Within r2SCAN, CaMg₂Cu (P4/nmm, tetragonal) is found to have a modulus of the copper nuclear quadrupole coupling e²Qq/h of 9.89 MHz and a highest Cu NQR frequency of 4.95 MHz.
CrCo₄Ni (P4/mmm, tetragonal) was studied in r2SCAN, where its elastic constant C11 equals 410 GPa, its elastic constant C12 equals 79.4 GPa, its elastic constant C13 equals 175 GPa, its elastic constant C33 equals 272 GPa, its elastic constant C44 equals 158 GPa and its elastic constant C66 equals 43.1 GPa.
BaRhBiSb (P4/nmm, tetragonal) was studied in r2SCAN+rVV10, where its net magnetic moment μ equals 0.08 Bohr magnetons per atom.
Y₆RhAu₅ (Immm, orthorhombic) was studied in r2SCAN, where its ε_1 at 633 nm equals -2.7 and its imaginary part of the dielectric function at 633 nm equals 5.4.
Within r2SCAN+rVV10, K₂Cu₂Te₅ (Cmcm, orthorhombic) is found to have a plasma frequency ω_p of 0.45 eV, a √⟨v_F²⟩ of 2.03 ×10⁵ m/s, an interconnect figure of merit ρλ of 572 ×10⁻¹⁶ Ω m², a minimum plasma frequency of 0.38 eV, a maximum Drude plasma frequency of 0.52 eV and a resistivity × MFP along the best axis of 412 ×10⁻¹⁶ Ω m².
Within r2SCAN, Nb₂Ga₃Al₄ (C2/m, monoclinic) is found to have a 3p orbital population per Al atom (occupied states) of 2.0 and an aluminum 3p band centre (filled states only, Fermi level at zero) of -3.96 eV.
Within r2SCAN, V₂CoIr₉ (P4/mmm, tetragonal) is found to have a DOS(E_F) (with SOC) of 0.67 per eV per atom and a cohesive energy including spin-orbit coupling of 6.29 eV per atom.
Within r2SCAN, Ni5CuGa6 (Cmmm) is found to have an ε_1 at 633 nm of 3.2 and an imaginary part of the dielectric function at 633 nm of 14.